| Compound | Symmetry | System | Theory | Remark | Net spin moment of the cell [μB] | Largest spin moment on one atom [μB] |
|---|---|---|---|---|---|---|
| ScSH | No. 187 | Cd-for-Sc substitution, substituted fraction x = 1/8 | LDA | doubtful | 0.184 | 0.011 |
| TiS2 | No. 141 | Re-for-Ti substitution, substituted fraction x = 1/8 | r2SCANh | doubtful | 0.500 | 0.533 |